Computed values

| crystal | case | method | remark | ΔE_elec of the reactant complex vs. separated reactants [kJ mol⁻¹] | ΔE_elec of TS1 (Si–O formation, H transfer) vs. separated reactants [kJ mol⁻¹] | electronic energy of the intermediate adduct with respect to the isolated reactants [kJ mol⁻¹] | ΔEel of the second saddle point vs. separated reactants, Si-O forms, Si-Si breaks, O-O breaks and H transfer [kJ mol⁻¹] | ΔE_elec of the product complex vs. separated reactants [kJ mol⁻¹] |
|---|---|---|---|---|---|---|---|---|
| oxidation of the Si-Si bond in the SiGe cluster model Si(OH)3-Si(SiH3)2GeH3 by aqueous H2O2 | 3 additional explicit water molecules, 1 M etchant, stepwise oxidation | ωB97M-V/SMD//B3LYP-D4 | this method missed its lab check | -51.6 | 9.4 | 1.9 | 38.8 | -565.8 |